Crystal & System & Method & Remark & Result \\
\hline
amorphous HfO2 with 6.7 F per nm² & Ru atom (bonded to 10 C, and to Hf of the surface) of intact adsorbed RuCp2, coverage 0.84 per nm² & r²SCAN ΔSCF on r²SCAN+rVV10 geometries & not checked against measurements; one small patch, and a learned potential made the glass; the surface is metastable, as it has a lower form; less sure for a transition metal in a compound & core-level Ru 3d5/2 binding-energy shift (relative to Ru bonded to 10 C in gaseous RuCp2) 0.53 eV; initial-state part of the Ru 3d5/2 shift (relative to Ru bonded to 10 C in gaseous RuCp2) 1.59 eV; final-state (screening) part of the Ru 3d5/2 shift (relative to Ru bonded to 10 C in gaseous RuCp2) -1.06 eV \\
α-cristobalite SiO$_2$(101) slab with single (Q3) silanols at a coverage of 4.9 nm⁻² & Ru atom (in C5H5O3Ru; bonded to 3 C, and to 2 O of the surface) of the adsorbed product of the step O-Ru(C5H5)* + O3 → O-Ru(C5H5O3)* (earlier: RuCp2 binds at O-H and loses Cp as CpH), surface coverage 0.61 nm⁻² & PBEsol ΔSCF on r²SCAN+rVV10 geometries & not checked against measurements; the product may have lower forms; about the mean of a spin-split line; less sure for a transition metal in a compound & core-level Ru 3d5/2 binding-energy shift (relative to Ru bonded to 10 C in gaseous RuCp2) 0.85 eV \\
amorphous Al$_2$O$_3$ surface at a coverage of 7.2 OH per nm² & Ru atom (in a molecule with no bond to the surface; bonded to 10 C) of intact adsorbed (benzene)(1,3-cyclohexadiene)ruthenium, surface coverage 0.90 nm⁻² & HSE06 ΔSCF on r²SCAN+rVV10 geometries & not checked against measurements; one small patch, and a learned potential made the glass; the surface is metastable, as it has a lower form; less sure for a transition metal in a compound & core-level Ru 3d5/2 binding-energy shift (relative to Ru bonded to 10 C in gaseous Ru(C6H6)(chd)) -0.52 eV \\
distorted, bare (100) slab of cubic TaN & Ru atom (bonded to 4 O, and to N of the surface) of intact adsorbed RuO4, surface coverage 0.65 nm⁻² & r²SCAN ΔSCF on r²SCAN+rVV10 geometries & not checked against measurements; the thin slab distorts; the surface is metastable, as it has a lower form; partly dissociated, with a bond stretched by over 18%; may be in another magnetic state; the slab is probably too thin, so it may be 0.4 eV off; a bond of the surface opens; less sure for a transition metal in a compound & XPS chemical shift of Ru 3d5/2 vs. Ru bonded to 4 O in RuO$_4$(g) (adsorbate-free surface work function added) -12.78 eV; ruthenium 3d5/2 chemical shift (initial-state part, relative to ruthenium bonded to 4 O in RuO$_4$ vapour, after adding the work function of the surface without adsorbates) -8.58 eV; final-state (FS) term of the Ru 3d5/2 CLS (ref. Ru bound to 4 O in RuO$_4$ gas, adsorbate-free surface WF added) -4.20 eV \\
clean (110) surface of molybdenum & Ru atom (bonded to 5 O, and to 2 Mo of the surface) of intact adsorbed Ru(acac)3, surface coverage 0.65 nm⁻² & r²SCAN ΔSCF on r²SCAN+rVV10 geometries & not checked against measurements; partly dissociated, with a bond stretched by over 18%; at best metastable, as a reacted form is lower; less sure for a transition metal in a compound & core-level Ru 3d5/2 binding-energy shift (relative to Ru bonded to 10 C in gaseous RuCp2, after adding the adsorbate-free surface's work function) -0.81 eV; initial-state part of the Ru 3d5/2 shift (relative to Ru bonded to 10 C in gaseous RuCp2, after adding the adsorbate-free surface's work function) 2.11 eV; final-state (screening) part of the Ru 3d5/2 shift (relative to Ru bonded to 10 C in gaseous RuCp2, after adding the adsorbate-free surface's work function) -2.92 eV \\
NH/TiN(111) (1 ML, bulk-continuation N sites) & Ru atom (bonded to 4 O) of intact adsorbed RuO4, surface coverage 1.08 nm⁻² & r²SCAN ΔSCF on r²SCAN+rVV10 geometries & not checked against measurements; an idealized termination; a bond of the surface opens; less sure for a transition metal in a compound & XPS chemical shift of Ru 3d5/2 vs. Ru bonded to 4 O in RuO$_4$(g) (adsorbate-free surface work function added) -10.40 eV; ruthenium 3d5/2 chemical shift (initial-state part, relative to ruthenium bonded to 4 O in RuO$_4$ vapour, after adding the work function of the surface without adsorbates) -5.89 eV; final-state (FS) term of the Ru 3d5/2 CLS (ref. Ru bound to 4 O in RuO$_4$ gas, adsorbate-free surface WF added) -4.51 eV \\